Simulation summary

GGA-PBE run on hcp elemental gadolinium(0001) slab, 8.5 Å thick (remark: doubtful) finished: density of states within about 0.2 eV of the Fermi energy = 2.743 states/eV per atom, spin polarization near the Fermi level = -16.62 %
GGA-PBE run on CaGeSi (R3m), (11-20) surface, 11.8 Å film finished: density of states within about 0.2 eV of the Fermi energy = 0.219 states/eV per atom
GGA-PBE run on CuOsZr₂ (P4/mmm) finished: density of states within about 0.2 eV of the Fermi energy = 0.806 states/eV per atom, ⟨v_F⟩ = 3.231 10⁵ m/s, Hill shear modulus = 58.29 GPa, E_Hill = 155.3 GPa, elastic stiffness coefficient c11 = 243.7 GPa, elastic stiffness coefficient c12 = 120.8 GPa
GGA-PBE run on PbTl₃ (P6₃/mmc) finished: density of states within about 0.2 eV of the Fermi energy = 0.489 states/eV per atom